Computed values

Task: estimate the r²SCAN result for Ge on Si's site at the C core of the basal 90° Shockley partial in SiC [P63mc] (4H polytype, Burgers vector 1/3⟨1-100⟩, line along ⟨11-20⟩, glide plane (0001), core structure: glide set, with the single-period reconstruction, one defect per 12.3 Å of line) (remark: this method missed its lab check in Si).
Answer: dislocation binding energy for a Fermi level 0.51 eV above the valence band maximum, positive if attractive 0.26 eV and dislocation binding energy for a Fermi level 2.07 eV above the valence band maximum, positive if attractive 0.26 eV

Task: estimate the r²SCAN result for the Pt_i defect in ordered Sc0.125Al0.875N [#8] (ordered alloy) (remark: this charge state isn't settled).
Answer: shortest Pt–N separation, defect charge +4 2.03 angstrom, shortest Pt–N separation, defect charge +1 1.90 angstrom, shortest Pt–N separation, defect charge 0 2.00 angstrom and shortest Pt–N separation, defect charge -2 2.15 angstrom

Task: estimate the ωB97M-V/SMD//B3LYP-D4 with 12 explicit outer waters result for the C6H4O2²⁻ binding step [In(C6H4O2)2(H2O)2]⁻ + C6H4O2²⁻ ⇌ [In(C6H4O2)3]³⁻ + 2 H2O in water (ligand, in any protonation state: catecholate) (remark: this method missed its lab check; the method's mean absolute error on like measurements is 2.5 log units).
Answer: log10 of the stability constant at 25 °C 12.0 and ΔrG° at 25 °C -68.4 kJ/mol

Q: What does HSE06 give for a Si vacancy near the interface of a pseudomorphically strained Si layer on Si0.75Ge0.25(001) (at a depth of 7.6 Å in the Si0.75Ge0.25 from interface 1, with 1 Ge + 3 Si as nearest neighbors) (remark: one site in one model)?
A: The total spin magnetization in charge state -2 is 0.00 Bohr magnetons and the closest Si···Ge approach across the vacancy at charge state -2 is 2.68 angstrom.

Task: estimate the harmonic transition-state theory on rev-vdW-DF2 result for the reaction Rh(EtCp)(cod)* → Rh(cyclo[C(CHCH3)CHCHCHCH])(cod)* + H* on Rh(211) precovered with 7.9 NH per nm² (1.78 nm² cell, cod: 1,5-cyclooctadiene) (remark: this method missed its lab check on clean surfaces' barriers; any barrier to entering the layer is left out; may be too fast, as any rise to the separated fragments isn't counted).
Answer: base-10 logarithm of the reaction probability per incident gas molecule at 300 °C, if not blocked by the layer -3.2

Task: estimate the PBE0-D3(BJ)//ωB97X-D3(BJ) result for the encounter complex for gas-phase conversion of NbHCl4 and BH3 into NbH2Cl3 and BH2Cl by ligand exchange (total electron spin 0) (remark: not checked against measurements).
Answer: 298 K enthalpy referenced to the isolated reactants -137.1 kJ/mol

Q: What does ωB97M-V/SMD//B3LYP-D4 give for the cleavage of the Si–O bond by aqueous HF2⁻ in the SiF3-OSiF3 cluster model of SiO2 (3 additional explicit water molecules, 1 M etchant, associative mechanism) (remark: this method missed its lab check)?
A: The free energy of intermediate 1 (adduct) at 25 °C with respect to the separated reactants is -39.5 kJ/mol, the G(TS2) − G(separated reactants) for the Si–F bond-forming and H-transfer step at 25 °C is -33.5 kJ/mol, the ΔG of the second intermediate vs. separated reactants (adduct, 25 °C) is -61.0 kJ/mol, the Gibbs free energy of TS3 (Si-O bond cleavage and H transfer) relative to the separated reactants at 25 °C is -47.8 kJ/mol and the ΔG of the product complex vs. separated reactants (25 °C) is -72.9 kJ/mol.

Q: What does TASK give for the Zn_Ga centre near the interface of Al2O3-capped GaN(0001) (3.4 Å deep in GaN, interface 1, Ga-face (0001) GaN/Al2O3) (remark: one site in one model; shallow levels aren't counted)?
A: The stable charge state q at EF = EV (GaN) is 0.00 e and the q(EF = E_CBM), GaN is -1 e.

Q: What does DD-PBE0 on HSE06 geometries give for the W_Hf defect in ordered Hf0.5Zr0.5O2 [#7] (ferroelectric orthorhombic phase with alternating (001) planes of Hf and Zr, q = -1, S = 3/2, near-C1 symmetry)?
A: The net unpaired spin on all hafnium atoms combined is 0.04 electrons, the net unpaired spin on all oxygen atoms combined is 0.63 electrons, the net unpaired spin on all tungsten atoms combined is 2.17 electrons and the net unpaired spin on all zirconium atoms combined is 0.15 electrons.

Q: What does ωB97X-D3(BJ) give for gaseous CoH(CH3)Cl2 (remark: spin-contaminated; a species has a lower, rearranged form)?
A: The dipole moment is 2.34 D.

Q: What does HSE06 give for In interstitial near the amorphous Al2O3/amorphous InGaZn4O7 interface (0.7 Å inside a-InGaZn4O7 from interface 2, O coordination number 5 (q = +3) and 5 (q = +1)) (remark: one site in one model; shallow levels aren't counted; includes a wider rearrangement of the stack; the defect moves or rebonds away from this site)?
A: The stable charge state across the a-InGaZn4O7 band gap is 3 e.

Task: estimate the PBEsol on HSE06 geometries result for the Nb_Hf–Ca_Hf pair in monoclinic HfO2 (charge -2, spin 1/2, about C1 symmetry, nucleus: Hf with 7 O at 2.05 to 2.24 Å, 3.41 Å from the atom with the most spin).
Answer: Voronoi spin population of the atom 0.009 electrons

Q: What does transition-state theory on PBEsol with r²SCAN+rVV10's prefactor give for an isolated Co adatom at the A-type step (square microfacet) of Au(111) (remark: the same calculation in r2SCAN+rVV10 missed its lab check on barriers)?
A: The rate constant k(25 °C) per path for hops along the step's lower edge is 4.2 s⁻¹, the rate constant k(100 °C) per path for hops along the step's lower edge is 1100 s⁻¹, the rate constant k(250 °C) per path for hops along the step's lower edge is 630000 s⁻¹ and the rate constant k(400 °C) per path for hops along the step's lower edge is 2.1e+07 s⁻¹.

Task: estimate the RPBE//rev-vdW-DF2 result for PtCl2(CO)2 on the Si-terminated PtSi(011) surface (axes b < a < c) with a precoverage of 5.7 I per nm² (A = 1.58 nm²) (remark: the same calculation in rev-vdW-DF2 missed its lab check on clean surfaces; the surface itself rearranges; it may split as it lands; a pose with a barely broken bond is lower; an adsorbed state may be short-lived; the clean surface was searched harder than the layer; it binds differently on the clean surface).
Answer: ΔΔE_ads vs. clean surface (positive = weaker binding) 0.39 eV

Q: What does optB88-vdW//rev-vdW-DF2 give for Co(CH2CHCH2)(CO)3* ⟶ Co(CO)3* + CH2CHCH2* on Co/Si-terminated CoSi(100) with a N(CH3)2 areal density of 2.6 per nm² (A = 1.56 nm²) (remark: the same calculation in rev-vdW-DF2 missed its lab check on clean surfaces' barriers; the path may rise further; only an estimate, as no saddle converged; further bonds break past the saddle)?
A: The apparent activation energy relative to the gas-phase reactant is -1.13 eV.

Q: What does HISS give for substitutional F on the O site in amorphous Ga-Zn-O (Ga:Zn = 1:2) (averaged across sites, EF at the CBM, relative to half the F2 and half the O2 energies) (remark: a learned potential made the glass; not checked against measurements)?
A: The formation energy in charge state +1 is -0.14 eV.